Computed values

We ran r2SCAN ΔSCF on a Hf atom (bonded to 5 O at 2.02 to 2.21 Å, 1 H at 2.14 Å and 1 N at 2.42 Å; bonded to the added H; 2.5 Å into the amorphous HfO2 from the electrode's outer plane) at interstitial H (1.6 Å into the amorphous HfO2 from the electrode's outer plane) in a stack of amorphous HfO2 between TiN(001) electrodes (remark: atoms' shifts narrowly missed their lab check; one small model of the interface; the stack has a lower, rebuilt form; includes a wider rearrangement of the stack; atoms move off their sites; a final state screened by an electron from the metal, up to 1 eV under the poorly screened one; the oxide's binding energies are probably too high) and found that its Hf 4f binding-energy shift from gaseous HfF4 (Fermi-level reference for the solid, vacuum-level reference for the gas) is -8.16 eV.